Simulation summary

LiFe$_6$Ge$_4$ (space group R$\bar{3}$m), (10$\bar{1}$1) slab, FeGe-terminated, with Ge beneath by r²SCAN => workfunction 4.58 eV
CaPd5P2 (space group Immm), (001) surface, ending in half a plane of CaPd over 2 Pd by r²SCAN => workfunction 3.23 eV
EuAuIn$_4$ (space group Cmcm), (001) slab, In-terminated, with In and EuAuIn beneath by r²SCAN => workfunction 4.16 eV
Sc$_3$RhC$_4$ (space group C2/m), (001) slab, terminated by 2 C, with 2 Sc, 2 C and Rh beneath by r²SCAN => workfunction 2.84 eV
UOSe (space group P4/nmm), (103) slab, Se-terminated, with U beneath by r²SCAN => workfunction 4.60 eV
Ti$_5$Si (space group R32), (10$\bar{1}$1) slab, Ti-terminated, with Ti and Ti beneath by r²SCAN => workfunction 3.66 eV
La$_3$Ga (space group Pm$\bar{3}$m), (100) slab, LaGa-terminated, with 2 La beneath by r²SCAN => workfunction 2.43 eV
C15 GdFe2 (space group Fd-3m), (110) surface, ending in GdFe over Fe by r²SCAN => workfunction 3.12 eV
ordered Fe$_3$Sn$_{0.5}$Si$_{0.5}$ (space group P4/mmm), (001) slab, FeSn-terminated, with 2 Fe beneath by r²SCAN => workfunction 4.47 eV
ZrRuRhAl (space group F$\bar{4}$3m), (111) slab, Rh-terminated, with Al beneath by r²SCAN => workfunction 4.58 eV
hexagonal TbPdAl, (10$\bar{1}$0) slab, Tb-terminated, with Pd beneath by r²SCAN => workfunction 2.92 eV
Pd4Se (space group P-421c), (102) surface, ending in Pd over Se by r²SCAN => workfunction 4.95 eV
LaZn$_5$ (space group P6/mmm), (10$\bar{1}$1) slab, terminated by half a layer of Zn, with Zn and LaZn$_2$ beneath by r²SCAN => workfunction 4.04 eV
Ca$_2$Zn$_3$Si (space group Fmmm), (001) slab, terminated by half a layer of Ca, with 2 Zn beneath by r²SCAN => workfunction 3.03 eV
Th7Ir3 (space group P63mc), (10-11) surface, ending in Ir over 3 Th and 2 Th by r²SCAN => workfunction 3.17 eV
HfCoGa (space group P$\bar{6}$2m), (10$\bar{1}$0) slab, terminated by half a layer of Ga, with HfCoGa beneath by r²SCAN => workfunction 4.33 eV
Hf$_2$Hg (space group I4/mmm), (001) slab, Hf-terminated, with Hf beneath by r²SCAN => workfunction 3.68 eV
Y$_3$In$_5$ (space group Cmcm), (001) slab, In-terminated, with 2 Y beneath by r²SCAN => workfunction 3.80 eV
NdFe4Al8 (space group I4/mmm), (101) surface, ending in Al over Al and Fe2Al2 by r²SCAN => workfunction 4.26 eV
Sr$_4$Mn$_3$Ge$_3$O$_{15}$ (space group P6$_3$/m), (0001) slab, Sr$_4$Ge$_3$O$_9$-terminated, with Mn$_3$O$_6$ beneath by r²SCAN => workfunction 4.71 eV
Tb$_2$Ni$_2$Zn (space group Immm), (101) slab, Zn-terminated, with Tb beneath by r²SCAN => workfunction 3.31 eV
Y$_8$C$_3$O (space group R$\bar{3}$m), (10$\bar{1}$7) slab, terminated by 2 Y, with CO and 2 Y beneath by r2SCAN+rVV10 => workfunction 3.58 eV
Ir$_3$Sn$_7$ (space group Im$\bar{3}$m), (100) slab, terminated by IrSn$_2$ (out of IrSn$_4$), with Ir$_4$Sn$_4$ beneath by r²SCAN => workfunction 4.30 eV
EuCuOSe (space group P4/nmm), (001) slab, Se-terminated, with 2 Cu beneath by r²SCAN => workfunction 5.88 eV
FeGa (space group R$\bar{3}$m), (10$\bar{1}$1) slab, Fe$_2$Ga-terminated, with 2 Fe beneath by r²SCAN => workfunction 4.37 eV
L12 Ni$_3$Ge, (111) slab, Ni$_3$Ge-terminated, with Ni$_3$Ge beneath by r²SCAN => workfunction 4.91 eV
TiP$_2$ (space group Pnma), (001) slab, P-terminated, with P beneath by r²SCAN => workfunction 5.45 eV
MgTiCo4 (space group F-43m), (111) surface, ending in 3 Co over Ti by r²SCAN => workfunction 4.95 eV
CrTi$_3$S$_6$ (space group R$\bar{3}$), (0001) slab, terminated by half a layer of Cr, with 3 S beneath by r²SCAN => workfunction 3.98 eV
LaRh$_3$B$_2$ (space group P6/mmm), (10$\bar{1}$1) slab, Rh-terminated, with B beneath by r²SCAN => workfunction 3.74 eV
neodymium rhodium carbide (NdRh3C) (space group Pm-3m), (111) facet, outermost layer NdRh3, subsurface C by r²SCAN => workfunction 4.01 eV
Ti$_6$AlSi (space group P$\bar{6}$m2), (10$\bar{1}$1) slab, TiAl-terminated, with TiSi beneath by r²SCAN => workfunction 3.93 eV